Computed values

DFT-r2SCAN predicts that Mo self-diffusion along the coincidence interface of Mo(110) with Si-terminated 3C-SiC(111) (matched at 6:5 surface cells, rotated by 19.5°, SiC strained by 2.3% and 0.2%) (remark: this method missed its lab check; an idealized interface) has a diffusion activation energy along [-111], including any defect formation of 2.40 eV, a diffusion activation energy along [1-12], including any defect formation of 2.55 eV and a change in diffusion activation energy from bulk to boundary (direction of lowest activation energy) of -2.01 eV. DFT-PBEsol predicts that the [1-10]-oriented step edge on the (110) face of WSi2 (tungsten disilicide) (C11b structure, unreconstructed, one layer high, from the vicinal (2 2 -1) surface with terraces 15.6 Å wide, second lowest-energy edge termination in PBEsol at midway chemical potentials, whose least coordinated atom is Si with 5 neighbours, stoichiometric) (remark: the same calculation in r2SCAN+rVV10 missed its lab check; the unreconstructed terrace may be unstable against steps) has a step energy per repeat unit along the edge of 636 meV and a step formation energy β per unit length of 140.2 meV/Å. HSE06 + transition-state theory with r²SCAN prefactors gives an O vacancy in amorphous In-Ga-Zn oxide (In:Ga:Zn = 3:2:1) (174-atom sample no. 8) (remark: a learned potential made the glass; not checked against measurements) a log10 of the defect diffusion coefficient in cm²/s for charge state +2 at 100 °C of -20.6, a log10 of the defect diffusion coefficient in cm²/s for charge state +2 at 200 °C of -16.6, a log10 of the defect diffusion coefficient in cm²/s for charge state +2 at 300 °C of -14.0 and a log10 of the defect diffusion coefficient in cm²/s for charge state +2 at 400 °C of -12.2. DFT-r2SCAN predicts that an O atom (bonded to 3 Ga; 3.33 Å from the defect) at an O vacancy (charge +2; the missing O was bonded to 3 Ga; nearest metals Ga at 2.1 Å, Ga at 2.4 Å, Ga at 3.0 Å, Ga at 3.2 Å and Ga at 3.5 Å) in Ga2O3 in the amorphous state (remark: such values missed their lab check; a learned potential made the glass; the structure isn't a minimum in HSE06; includes a lasting rearrangement of the glass) has a ¹⁷O QCC (C_Q) of 4.67 MHz and an asymmetry parameter η of the electric field gradient tensor of 0.14. PBEsol ΔSCF on HSE06 geometries predicts that an O atom (bonded to 2 Si at 1.61 to 1.64 Å with an angle of 125°; 2.4 Å into the amorphous SiO2 from the SiO2/HfO2 interface nearest the channel's lower face) in a stack of HfO2/SiO2 on Si(001) (remark: atoms' shifts narrowly missed their lab check; one small model of the interface) has an O 1s core-level shift relative to the mean binding energy inside the amorphous SiO2 on the channel's top face of -0.24 eV, an O 1s binding energy shift due to initial-state effects, relative to the line averaged over the interior of the amorphous SiO2 film on the channel's upper side of -0.27 eV and a final-state shift ΔE_final(O 1s) from the mean line inside the a-SiO2 on the upper channel surface of 0.03 eV. DFT-r2SCAN gives an In atom (bonded to 6 O; 2.57 Å from the defect) at interstitial H (charge +1; as a hydroxyl; nearest metals Zn at 2.3 Å, Zn at 2.5 Å, Zn at 2.5 Å, In at 2.6 Å and Ga at 2.7 Å) in a-In–Ga–Zn–O with cation ratio In:Ga:Zn = 1:1:4 (remark: such values missed their lab check, which had only other elements; a learned potential made the glass) a ¹¹⁵In quadrupole coupling C_Q (eQV_zz/h) of -195 MHz and an asymmetry parameter η of the electric field gradient tensor of 0.87. RPBE//rev-vdW-DF2 gives an adlayer of atomic N on Sc/Si-terminated ScSi(010) (axes c < a < b) (1.16 nm² cell) (remark: not checked against measurements; the surface itself rearranges; the thin slab's top layer has slid) an E_f per adsorbate at 13.8 nm⁻² (average, referenced to N2(g)) of -0.91 eV. harmonic transition-state theory on optB88-vdW//rev-vdW-DF2 predicts that the reaction CH3CH(CH3)C(CH3)CH3* → CH3C(CH3)C(CH3)CH3* + H* on Ru(10-15) (remark: the same calculation in rev-vdW-DF2 missed its lab check on barriers) has a log₁₀ of the forward rate constant k_f (s⁻¹) at 200 °C of 13.0, a log₁₀ of the forward rate constant k_f (s⁻¹) at 300 °C of 13.1, a log₁₀ of the forward rate constant k_f (s⁻¹) at 400 °C of 13.1 and a log10 k_b (s⁻¹ per site, unit coverages) at 300 °C of 5.6.